DFT results

## Ba2TiSi2O8 (P4bm), +1.5% biaxial strain in the (001) plane
GGA-PBE results
remark: doubtful
electron effective mass: 3.16 mₑ

## AuAlSe2 (Pmn21), -1.2% uniaxial strain along [100]
PBE+D3(BJ) results
remark: doubtful: the gap is so narrow that the bands may be inverted
electron effective mass: 0.27 mₑ